DFT results

Within GW (G0W0@PBE), ZnGeO2 in Cmc21, #36 (at 4.5 gigapascals) is found to have a theoretical direct band gap of 3.071 eV.

GeSi3 in R3m (+4.5% biaxial strain in the (0001) plane) was studied in PBEsol (remark: doubtful: the gap is so narrow that the bands may be crossed or inverted), where its theoretical energy band gap equals 0.13 eV.

WNi in R-3m was studied in EAM (force field), where its atomic volume equals 14.4 Å3/atom.

ScIn2AlO6 in P-6m2, #187 was studied in r2SCAN+rVV10, where its effective mass of electrons equals 0.30 m0.

YScGaN3 in Imm2, #44 was studied in LDA (remark: doubtful: it includes the strain energy of another functional's geometry), where its ΔEf equals -1.46 eV atom⁻¹.

ordered Mg0.25Cd0.5Zn0.25S in P3m1, #156 was studied in PBEsol, where its atomic volume equals 22.8 Å3/atom.

Within PBEsol, ordered Cd0.5Zn0.5O in P3m1, #156 is found to have an arithmetic mean of the Voigt and Reuss shear moduli of 23.73 GPa, a VRH Young's modulus of 66.68 GPa, a single-crystal elastic constant C11 of 144.0 GPa, a single-crystal elastic constant C12 of 92.90 GPa, a single-crystal elastic constant C13 of 99.37 GPa and a single-crystal elastic constant C33 of 198.4 GPa.

Within LDA, HfWN2 in P-6m2, #187 (+1.12% [0001]/[11-20] shear strain) is found to have a density of states N(E) averaged over approximately EF ± 0.2 eV of 0.347 states/eV per atom, an avg. Fermi velocity vF of 2.802 10⁵ m/s, an elastic strain energy of 0.746 meV/atom and a shear stress of 1.983 GPa.

Within LAK, NiCu in Pm-3m (remark: doubtful) is found to have a density of states N(E) averaged over approximately EF ± 0.2 eV of 0.838 states/eV per atom and a spin polarization near the Fermi level of -68.51 %.

AgCuVF6 in P42nm, #102 was studied in PBE+U, where its ΔEf equals -2.27 eV atom⁻¹.

Within PET-OMAD-S (machine-learned potential), CsRbSnBr3I3 in C2, #5 is found to have an atomic volume of 38.6 Å3/atom.

LuBaPI2 in P-6m2, #187 (at 6 gigapascals) was studied in r2SCAN+rVV10, where its a-axis length equals 4.312 Å, its cell length c equals 11.19 Å, its ρ_calc equals 5.503 g cm⁻³, its mean nearest-neighbour distance equals 2.976 Å and its mean bond length between the Lu site and its 3 nearest neighbours equals 2.489 Å.